First-principles data

HCOO adsorbed on the (211) face of iridium with an existing adlayer of 1.6 EtCp/nm², 1.82 nm² cell / optB88-vdW//rev-vdW-DF2 (remark: the same calculation in rev-vdW-DF2 missed its lab check on clean surfaces) / formation energy relative to H$_2$O(g), CH$_4$(g) and H$_2$(g) 0.31 eV
hafnium(IV) carbide (#225), vacancy-mediated migration of Cd, on C's site, paired with a vacancy of C / RPBE on r2SCAN geometries (remark: not checked against measurements) / binding energy of the solute–vacancy pair (positive values mean binding) 0.15 eV
amorphous In-Ga-Zn oxide (In:Ga:Zn = 1:3:6), Zn atom (bonded to 4 O; 3.93 Å from the defect) at an O vacancy holding one H (charge +1; as H on metal; the missing O was bonded to 1 Ga and 2 Zn; nearest metals Zn at 1.8 Å, Ga at 1.8 Å, Ga at 2.8 Å, Zn at 2.9 Å and Zn at 3.4 Å) / LAK on r2SCAN geometries (remark: such values missed their lab check; a learned potential made the glass) / ⁶⁷Zn quadrupole coupling constant (C_Q) -24.6 MHz
wet acid-etch step in which aqueous H$_3$O⁺ hydrolyses the Si-O bond of Si(C$_2$H$_5$)(CH$_3$)$_2$-OSiH$_3$ (silylated oxide or low-k film cluster model), 3 further explicit waters, etchant at 1 mol/L, direct path with no adduct / ωB97M-V/SMD//B3LYP-D4 (remark: this method missed its lab check; probably too high, as the hydronium must stay beside the bond) / ΔE$_{elec}$ of the reactant complex vs. separated reactants -30.9 kJ/mol / electronic energy of the transition state relative to the separated reactants (Si-O forms, Si-O breaks and 2 H transfers) 35.7 kJ/mol / electronic energy of the product complex relative to the isolated reactants -16.7 kJ/mol
the reaction Ru(acac)3* → Ru(acac)2* + acac* on Al-terminated RuAl(100) precovered with 2.5 CH3 per nm², 1.61 nm² cell, acac: acetylacetonate / optB88-vdW//rev-vdW-DF2 (remark: the same calculation in rev-vdW-DF2 missed its lab check on clean surfaces' barriers; the clean surface's value is doubtful; DFT didn't follow the whole path) / ΔE$_a$,app (covered − clean), with gas-phase reference states -0.62 eV
aluminium nitride, Li-Si pair ($\mathrm{Li_{Al}}$–$\mathrm{Si_{Al}}$), charge -1, atom: Si with 4 N at 1.70 to 1.80 Å, part of the defect / PBEsol ΔSCF on r2SCAN geometries (remark: such values missed their lab check; the frozen core may make Si's shifts 10 to 20% too large) / Si 2p binding energy minus that of silicon substituting for aluminum in charge state +1 -1.19 eV
lone Zn adatom at a square-microfaceted A step on Ru(0001) / transition-state theory on PBEsol (remark: the same calculation in r2SCAN+rVV10 missed its lab check on barriers) / single-path rate of terrace migration by hopping at 25 °C 4.4e+10 s⁻¹
Rh (Fm-3m), interstitial He at the 1/2⟨110⟩ edge dislocation, Burgers vector 1/2⟨110⟩, line along ⟨112⟩, glide plane (111), one defect per 9.3 Å of line / PBEsol / shortest interatomic distance to He at the core 1.84 angstrom / Löwdin charge on He at the dislocation core 0.14 e / core-centre distance of the minimum-energy site 4.2 angstrom / percentage excess in Voronoi volume at its preferred site in the pristine core 3.5 %